Simulation summary

TiPbSb2 (#160), -3.6% uniaxial deformation along [0001]; DFT (PBE) (remark: without LO-TO splitting); highest Γ-point phonon frequency: 249 cm^-1